{"formula": "Nb2MoRu", "sg": "P4/mmm", "case": "neutral Nb-on-Ru antisite, 32-atom cell", "xc": "SOGGA", "density of states within about 0.4 eV of the Fermi level [states/eV per atom]": 0.557}
{"formula": "Mg14ZnSi", "sg": "P-6m2", "case": "neutral Mg vacancy (next to 10 Mg and 2 Si), 32-atom cell", "xc": "DFT (r2SCAN)", "density of states within about 0.4 eV of the Fermi level [states/eV per atom]": 0.380}
{"formula": "monoclinic In₃Ga₃AsSb₅", "sg": "#8", "xc": "r2SCAN+SOC", "density of states within about 0.4 eV of the Fermi level [states/eV per atom]": 0.050}
{"formula": "ThSi2-type yttrium disilicide", "xc": "optB88-vdW", "density of states within about 0.4 eV of the Fermi level [states/eV per atom]": 0.439}
{"formula": "W3Cr2N5", "sg": "P-6m2", "case": "V substituting for W (site 2 of 2), 1 in 12", "xc": "DFT (LDA)", "density of states within about 0.4 eV of the Fermi level [states/eV per atom]": 0.669}
{"formula": "trigonal Mg₇In₂", "sg": "#162", "case": "neutral antisite Mg on the In sublattice, 27 atoms/cell", "xc": "DFT-PBEsol", "density of states within about 0.4 eV of the Fermi level [states/eV per atom]": 0.395}
{"formula": "trigonal Co₃Pd₅Ni₂", "sg": "#156", "xc": "hybrid DFT (HSE06)", "remark": "doubtful: the cell isn't fully relaxed", "density of states within about 0.4 eV of the Fermi level [states/eV per atom]": 0.454, "spin polarisation near the Fermi level [%]": -44.16, "largest spin moment on one atom [μB]": 2.351}
{"formula": "cubic Laves phase TaCr₂", "case": "Bi substitutional on Ta, 1/8 substitution", "xc": "MS-PBEl", "density of states within about 0.4 eV of the Fermi level [states/eV per atom]": 0.898}
{"formula": "hexagonal Zr₂InN", "sg": "#194", "case": "Bi substitutional on In, 1/8 substitution", "xc": "DFT-PBEsol", "density of states within about 0.4 eV of the Fermi level [states/eV per atom]": 0.419}
{"formula": "PdIn", "sg": "Pm-3m", "case": "Ti substituting for In, 25% Ti", "xc": "DFT (r2SCAN)", "density of states within about 0.4 eV of the Fermi level [states/eV per atom]": 0.613, "spin polarisation near the Fermi level [%]": 31.13, "net spin moment of the cell [μB]": 1.634, "largest spin moment on one atom [μB]": 1.160}
{"formula": "tetragonal La₂Rh₄ZnGe₃", "sg": "#115", "xc": "DFT-PBEsol", "density of states within about 0.4 eV of the Fermi level [states/eV per atom]": 0.608}
{"formula": "trigonal plutonium(III) hydride", "sg": "#164", "case": "Zr substitutional on Pu, 1/12 substitution", "xc": "DFT-PBEsol", "density of states within about 0.4 eV of the Fermi level [states/eV per atom]": 1.054, "spin polarisation near the Fermi level [%]": 8.02, "net spin moment of the cell [μB]": 4.543, "largest spin moment on one atom [μB]": 4.046}
{"formula": "Co3Ni2O8", "sg": "C2/m", "case": "neutral Ni vacancy, 26-atom cell", "xc": "DFT (r2SCAN)", "remark": "doubtful", "density of states within about 0.4 eV of the Fermi level [states/eV per atom]": 0.382, "spin polarisation near the Fermi level [%]": -21.83, "net spin moment of the cell [μB]": 8.739, "largest spin moment on one atom [μB]": 1.484}
{"formula": "tetragonal Mo₈Ru", "sg": "#139", "xc": "optB88-vdW", "density of states within about 0.4 eV of the Fermi level [states/eV per atom]": 0.880}
{"formula": "trigonal Hf₃Ta₂Ga₃", "sg": "#162", "case": "neutral missing Hf atom, 48 atoms/cell", "xc": "TM", "density of states within about 0.4 eV of the Fermi level [states/eV per atom]": 0.648}
{"formula": "La8Ir3Te4Se", "sg": "R-3m", "case": "neutral Ir vacancy, 32-atom cell", "xc": "rev-vdW-DF2", "density of states within about 0.4 eV of the Fermi level [states/eV per atom]": 0.736}
{"formula": "monoclinic Y₃Ir₂Ga₉", "sg": "#12", "case": "In substitutional on Ga (8-fold site), 1/18 substitution", "xc": "hybrid DFT (HSE06)", "density of states within about 0.4 eV of the Fermi level [states/eV per atom]": 0.212}
{"formula": "antiperovskite copper palladium nitride", "xc": "DFT (r2SCAN)", "density of states within about 0.4 eV of the Fermi level [states/eV per atom]": 0.109}
{"formula": "tetragonal Nb₂RuIr₉", "sg": "#123", "case": "neutral missing Nb atom, 48 atoms/cell", "xc": "hybrid DFT (HSE06)", "density of states within about 0.4 eV of the Fermi level [states/eV per atom]": 0.481}
{"formula": "Ba2UCoO6", "sg": "Fm-3m", "case": "Ag substituting for Co, 1 in 4", "xc": "DFT-PBEsol", "remark": "doubtful", "density of states within about 0.4 eV of the Fermi level [states/eV per atom]": 0.375, "spin polarisation near the Fermi level [%]": -62.30}
{"formula": "rhombohedral MnPdTe₂", "sg": "#160", "xc": "rVV10", "density of states within about 0.4 eV of the Fermi level [states/eV per atom]": 0.536, "spin polarisation near the Fermi level [%]": 24.59, "largest spin moment on one atom [μB]": 3.695}
{"formula": "hexagonal V₂TaMoS₈", "sg": "#187", "case": "Cl substitutional on S (site 4 of 4), 1/24 substitution", "xc": "HSE06+D3(BJ)", "density of states within about 0.4 eV of the Fermi level [states/eV per atom]": 0.141, "spin polarisation near the Fermi level [%]": -15.38, "net spin moment of the cell [μB]": 6.633, "largest spin moment on one atom [μB]": 1.050}
{"formula": "tetragonal Re₄CrSi₃", "sg": "#140", "xc": "DFT (LDA)", "density of states within about 0.4 eV of the Fermi level [states/eV per atom]": 0.798}
{"formula": "La2Ir4AlSn3", "sg": "P-4m2", "case": "neutral Al-on-Sn antisite (4-fold site), 30-atom cell", "xc": "DFT-PBEsol", "density of states within about 0.4 eV of the Fermi level [states/eV per atom]": 0.602}